First-principles data

Crystal & Symmetry & Method & Remark & Intrinsic carrier concentration at 300 K [per cm³] & Intrinsic carrier concentration at 600 K [per cm³] & Intrinsic carrier concentration at 900 K [per cm³] \\
\hline
tetragonal CoGa₃ & P4₂/mnm & r2SCAN + spin-orbit coupling & The undoped crystal's own electrons and holes change the coefficient by 10 μV/K or more up to 10²¹ per cm³ at 300 K, up to 10²¹ at 600 K and up to 10²¹ at 900 K, and the second set's often at heavier doping and lower temperature too. Those values, of which some even have their sign reversed, hang on the overlap, and on giving electrons and holes the same relaxation time & 1e+21 & 1.1e+21 & 1.3e+21 \\